Calculated properties

[r2SCAN with HSE06 band edges] Ag6Mo10O33 [P-1], F-for-O substitution, chemical potentials from equilibrium with the compound's decomposition products, position 2i, (x, y, z) = (0.11, 0.67, 0.02) (remark: further charges may be stable): ΔEf(q = +1) with the Fermi energy at the VBM = -1.05 eV, ΔEf(q = 0) with the Fermi energy at the VBM = 1.41 eV, ΔEf(q = -1) with the Fermi energy at the VBM = 4.66 eV